Calculated properties

## beta-silicon nitride (space group P6$_3$/m, no. 176), Si-site C paired with N-site O, charge -2, spin 1/2, on the N site with 3 Si at a mean 1.74 Å, about C1 symmetry, nucleus: Si with 4 N at 1.72 to 1.74 Å, 2.51 Å from the atom with the most spin
DD-PBE0 on HSE06 geometries results
net spin on the atom (in its Voronoi cell): 0.007 electrons

## TiO2 (space group P42/mnm), slip by [100] on (001), between atomic planes 1.48 Å apart
r2SCAN meta-GGA results
slip vector length: 4.596 Å

## VSi2 (space group P6222), free-standing 0.74 nm thick (10-10) film, 11 atomic layers, both faces Si-terminated and cut 0.64 Å above the next Si layer, 300 K, current along [0001]
PBEsol on rescaled r2SCAN geometries results
remark: not checked against measurements
ballistic conductance per width: 3.83 G₀/nm
ballistic conductance per cross-sectional area: 0.401 ×10¹⁵ S/m²
ratio to the bulk's ballistic conductance per area: 0.917
ratio to the bulk's conductivity (at the same constant relaxation time): 0.534

## phosphorus solute at the Σ7 CSL symmetric tilt boundary (321)[$\bar{1}$11] in fcc rhodium, substituting for Rh 0.5 Å from the boundary plane, one solute atom per 0.81 nm²
r2SCAN meta-GGA results
remark: this method missed its lab check
segregation energy from a substitutional site in bulk Rh (negative if bound): -1.64 eV

## amorphous Al$_2$O$_3$ with 7.2×10¹⁴ OH/cm², reaction O-[C4H11Si]* + MoCl5 → O-MoCl4* + [C4H11Si]Cl at a full inhibitor layer of butylsilane (bound by SiH3(nBu) + H* → SiC4H11* + H2; 2.7 per nm²), 1.11 nm² cell, gas at 10 Pa
transition-state theory on HSE06-D3(BJ)//r2SCAN+rVV10 results
remark: not checked against measurements; an unconfirmed saddle; one patch of a glass that a learned potential made; the separated products may be too high; the slab has a lower form; with estimated vibrations
log10 of the net rate per site in s⁻¹, ignoring competing reactions (250 °C): 3.7
log10 of the net rate per site in s⁻¹, ignoring competing reactions (400 °C): 2.7
log10 of the net rate per site in s⁻¹, ignoring competing reactions (550 °C): 1.9

## cubic cobalt disilicide (CoSi$_2$) (space group Fm$\bar{3}$m, no. 225), randomly placed Si atoms on Co sites, 12.1 per 100 lattice sites, or 36% of the Co sites
LDA on PBEsol geometries results
remark: a cell changed shape, which a film might not allow
density of states at the Fermi level: 0.29 states/(eV atom)

## tetragonal In$_2$Pt$_8$As (space group P4/mmm, no. 123), r2SCAN structure
r2SCAN + Boltzmann transport with a constant mean free path results
remark: this method missed its lab check
ordinary weak-field Hall coefficient at 295 K (negative if electron-like) (field along a): 6.81 ×10⁻¹⁰ m³/C
ordinary weak-field Hall coefficient at 295 K (negative if electron-like) (field along c): 9.67 ×10⁻¹⁰ m³/C
ordinary weak-field Hall coefficient at 295 K (negative if electron-like) (averaged over directions): 7.76 ×10⁻¹⁰ m³/C

## clean W(110), reaction [C5H4N]* + Hf(OtBu)4 → OtBu* + [C5H4N]Hf(OtBu)3* (Hf(OtBu)4 = tetrakis(tert-butoxo)hafnium) at a full inhibitor layer of pyridine (bound by pyridine → C5H4N* + ½ H2; 4.7 per nm²), 1.48 nm² cell, gas at 10 Pa
transition-state theory on optB88-vdW//r2SCAN+rVV10 results
remark: not checked against measurements; from a constrained structure, not a true saddle; with estimated vibrations
log10 of the rate constant of the reaction from the adsorbed state in s⁻¹ (250 °C): -69.7